DFT results

Crystal & Symmetry & Case & Method & Volume [Å³ per atom] \\
\hline
CaMgGe & F-43m, No. 216 & (111) biaxial strain, ε = -1% & SevenNet-0 (machine-learned potential) & 25.9 \\
CoPd & P-6m2, No. 187 & - & PBEsol & 12.8 \\